Computed values

When ZnMe2 adsorbed on α-cristobalite SiO2(101) with 2.4 OSiMe3 and 2.4 OH per nm² (coverage 0.61 per nm², intact) is calculated with r2SCAN+rVV10 (remark: not checked against measurements; distant slab atoms move, so it may depend on the cell's size; one of several forms of this termination), the energy of adsorption, negative when adsorption is favorable is -0.67 eV.
When Al-for-N substitution in a monoclinic HfO$_{2}$(010) stack with TiN(001) electrodes on both sides (interface 1, 2.4 Å from the electrode's outermost plane, site with 5 Ti neighbours, 9.4×10¹³ per cm²) is calculated with HSE06 hybrid DFT (remark: one site in one model; the defect moves or rebonds away from this site; a hybrid's energy for a metal is a doubtful reference; not checked against measurements), the formation energy at the electrode's Fermi level (against fcc Al and N2 molecules) is 3.08 eV.
We ran ωB97M-V/C-PCM//B3LYP-D4 with no outer waters and a literature proton hydration energy on the ionization equilibrium C$_{2}$H$_{6}$O$_{2}$ ⇌ H⁺ + C$_{2}$H$_{5}$O$_{2}$⁻ (aqueous) (ligand, in any protonation state: ethylene glycol) (remark: the same calculation in ωB97M-V/SMD missed its lab check) and found that its acid dissociation constant (pKa) at 25 °C is 25.6.
When a Si atom (bonded to 3 Cl and Si) of intact adsorbed Si2Cl6 on Ru(0001) surface with a 1/4 ML p(2×2) oxygen adlayer in hcp hollow sites (at a coverage of 0.99/nm²) is calculated with r2SCAN ΔSCF on r2SCAN+rVV10 geometries (remark: its lab check passed, but had no case like this; at best metastable, as a reacted form is lower), the Si 2p3/2 XPS peak position on a Fermi-referenced binding-energy scale calibrated with one measured line is 101.62 eV.
When Ga-site Mn in InGaZnO$_{4}$ (P2/m, #10) (Ga and Zn ordered in rows, charge +1, spin 3/2, about Cs symmetry, nucleus: O with 1 Mn at 1.85 Å, 1 Ga at 1.90 Å and 1 Zn at 2.07 Å, 1.85 Å from the atom with the most spin, mean of 2 alike) is calculated with HSE06 hybrid DFT, the p-projected spin magnetization within the atom's PAW sphere is 0.014 electrons.
When the Si(OH)(NH$_{2}$)$_{2}$(NHSiH$_{3}$) + H$_{2}$O reaction yielding SiH$_{3}$(NH$_{2}$) + Si(OH)$_{2}$(NH$_{2}$)$_{2}$ in water (1 M undissociated species in pure water, implicit solvent only) is calculated with ωB97M-V/SMD//B3LYP-D4 (remark: checked against only a few measurements), the ΔG at 25 °C is -39.7 kJ mol⁻¹ and the electronic energy change of the reaction is -24.9 kJ mol⁻¹.
When the reactant complex of the gas-phase protolysis AlH(CH3)2 + HCOOH → Al(HCOO)(CH3)2 + H2 (singlet) is calculated with r2SCAN-D4//ωB97X-D3(BJ) (remark: not checked against measurements), the enthalpy relative to the separated reactants at 298 K is -117.4 kJ mol⁻¹.
We ran r2SCAN+rVV10 on the removal of one surface atom as NH3(g) on structurally rearranged NH$_{2}$- and NH-functionalized amorphous Si$_{3}$N$_{4}$ that has adsorbed 3.4 HCl molecules per square nanometer (1.16 nm² surface cell) (remark: not checked against measurements; a rebuilt layer, which a real surface needn't reach; an upper bound; one patch of a glass that a learned potential made) and found that its ΔE$_{rem}$ (minimum over sites found, any ligands supplied by the surface) is 0.90 eV.